DFT results

Crystal, Space group, System, Functional, Remark, Density of states N(E) averaged over approximately EF ± 0.4 eV [states/eV per atom]
Pt-Au-Ag compound PtAu4Ag, Cmc2_1, -, LDA, -, 0.360
Pd-Cu compound PdCu4, C2/m, "neutral missing palladium atom, 30-atom cell", optPBE-vdW, -, 0.314
Sr2In, I4/mmm, "neutral Sr vacancy, 27-atom cell", AM05, -, 0.744
Y6RuIn2, P-62m, -, HSE06, -, 0.884
Nb6C3N, R3, "neutral carbon-on-nitrogen antisite defect, 40-atom cell", HSE06, -, 0.373
Mg-Ni-In compound MgNi2In, P4/mmm, -, HSE06, -, 0.394
cobalt copper silicide (Co2CuSi2), P4/mbm, "silicon-site gallium, 1 in 12", HSE06, -, 0.227
Sc-Pd-Sn compound ScPd12Sn3, P4/mmm, -, r2SCAN, "doubtful: the average over energy may be far from the value at the Fermi level itself, and can even change the other way", 0.392
Ca-Mg-Cu compound CaMg2Cu4, I4/mmm, "neutral calcium-on-magnesium antisite defect, 28-atom cell", rVV10, -, 0.388
Ag4Cu3, R3m, "neutral Ag interstitial, 28-atom cell", LDA, -, 0.279
Ta2AgCuAl2, Pm, "Sc substituting for Ta (next to 2 Ag, 7 Al, 3 Cu and 4 Ta), 1 in 12", r2SCAN, -, 0.640
Pt10GeSi4, C2/m, "Cu substituting for Pt (next to 1 Ge, 6 Pt and 3 Si), 5% Cu", r2SCAN, -, 0.248